Simulation summary

HSE06 (relaxed in HSE06) gives interstitial molecular O2 in amorphous indium gallium oxide (In:Ga = 1:2) (at a site beside a void where it rests at charge 0 as a triplet O2 molecule, with O bonded to no metal, and O bonded to no metal) (remark: a learned potential made the glass; not checked against measurements, and a related check on crystals missed; one site in one model) a correlation energy U including structural relaxation of 0.34 eV.
r2SCAN+rVV10 gives tetrakis(tert-butoxo)hafnium adsorbed on a full inhibitor layer of ethanol (bound by EtOH → C2H5O* + ½ H2; 5.7 per nm²), less one molecule per cell, on bare Ru(0001) slab (1.57 nm² cell) a shortest H(molecule)–H(inhibitor) distance of 2.20 angstrom, an elevation of the precursor's Hf above the highest non-hydrogen atom of the undisturbed layer of 3.5 angstrom and a net Bader charge on the adsorbed molecule of 0.01 e.
r2SCAN+rVV10 predicts that a rutile TiO2/SnO2 (110) superlattice (2 and 1 cation planes in turn, stress-free, space group P2/m, the ideal rutile cell's axes a ≤ b) (remark: not checked against measurements; the rutile cell can't hold a distortion that may lower it) has a unit cell parameter a of 4.657 angstrom, a unit-cell dimension b of 4.664 angstrom, a lattice constant c of 3.039 angstrom, a cell volume divided by the number of formula units of 33.00 Å3 and a maximum absolute deviation of the lattice angles α, β, γ from 90° of 0.9 °.
r2SCAN+rVV10 predicts that the reaction O-H* + HfI4 → O-HfI3* + HI (first ligand exchange) on α-cristobalite SiO2(101) with 4.9 Q3 silanols (single Si-OH) per nm² (1.63 nm² cell) has a zero-point energy correction to the activation energy from the adsorbed state of -0.12 eV, a ΔE_ZPE of the TS with respect to the separated reactants of -0.11 eV, a ZPE correction to the adsorption energy of the unreacted adsorbed state of 0.02 eV and a ZPE(separated products) − ZPE(separated reactants) of -0.16 eV.